Computed values

Al at the coincidence interface of Cu(111) with N-terminated WC-type TaN(0001), one solute atom per 0.66 nm², matched at 4:3 surface cells, rotated by 30°, TaN strained by -0.6% and -0.6% by RPBE (remark: the same calculation in r2SCAN missed its lab check; an idealized interface, with no sites tried inside the TaN; the fracture surfaces are metastable) => Rice-Wang change in the work of separation per solute atom (negative if embrittling) (solute on the Cu fracture surface) 0.56 eV
Ta_Ni at the Σ3 (112)[11̄0] STGB in CsCl-type NiAl, Γ = 1/0.80 atoms/nm² by DFT (r2SCAN) (remark: not checked against measurements) => Rice-Wang change in the work of separation per solute atom (negative if embrittling) (solute left where the cleavage finds it) 0.16 eV, change in the work of separation per area (solute left where the cleavage finds it) 0.03 J/m², free-surface segregation energy from a substitutional site in bulk NiAl (negative if bound) (solute left where the cleavage finds it) -0.79 eV